amorphous InZnO_x (In/Zn = 2/1), O atom (bonded to 3 In and 1 Zn; 2.70 Å from the defect) at an O vacancy holding two H (charge 0; as two H on metals; the missing O was bonded to 4 In; nearest metals In at 1.7 Å, In at 2.4 Å, In at 2.4 Å, In at 2.8 Å and Zn at 3.7 Å) by DFT-r2SCAN (remark: not checked against measurements; a learned potential made the glass; includes a lasting rearrangement of the glass; with the core hole its sign may differ) -> initial-state chemical shift of the O 1s binding energy from its mean in the defect-free film 0.19 eV, initial-state O 1s core-level binding energy shift relative to the same atom in the defect-free structure 0.43 eV
the gas-phase abstraction VCl4 + SiCl3 → VCl3 + SiCl4 by collision theory for hard spheres 5 Å across (remark: not checked against measurements; no saddle was found, and the real rate may be far lower) -> upper limit to log₁₀ k at 100 °C (high-pressure limit, k in cm³ molecule⁻¹ s⁻¹) -9.6, upper limit to log₁₀ k at 200 °C (high-pressure limit, k in cm³ molecule⁻¹ s⁻¹) -9.6, upper limit to log₁₀ k at 300 °C (high-pressure limit, k in cm³ molecule⁻¹ s⁻¹) -9.5, upper limit to log₁₀ k at 400 °C (high-pressure limit, k in cm³ molecule⁻¹ s⁻¹) -9.5
diniobium nitride (Nb₂N) (P3̄1m, trigonal), C interstitial defect, most stable site, C takes a site of N and pushes that atom out, C next to 6 Nb, host N displaced off the lattice sites, C taken from diamond by DFT-r2SCAN (remark: not checked against measurements; the lowest interstitial has a host atom off its site, which may take a high barrier to reach; in the undisturbed crystal it would dissolve less, bind to vacancies more strongly and perhaps move faster) -> solution energy E_sol excluding zero-point energy -0.59 eV
amorphous multicomponent oxide with In, Ga and Zn cations in a mole ratio of 3:1:1, O atom (bonded to 3 In; to 4 In without the defect; 3.63 Å from the defect) at interstitial H (charge -1; as a hydroxyl; nearest metals Ga at 2.6 Å, Ga at 2.7 Å, In at 2.7 Å, In at 2.8 Å and In at 3.2 Å) by DFT-r2SCAN (remark: such values missed their lab check; a learned potential made the glass; metals trap two of the electrons, and in HSE06 such forms are almost never as stable as charge +1) -> ¹⁷O quadrupole coupling constant (C_Q) 3.54 MHz, EFG asymmetry parameter η 0.33